Computed values

compound & symmetry & functional & resistivity times mean free path along worst axis [×10⁻¹⁶ Ω m²] \\
\hline
La2Ru3Si5 (lanthanum ruthenium silicide) & P4/mnc, no. 128 & DFT-r2SCAN & 48.7 \\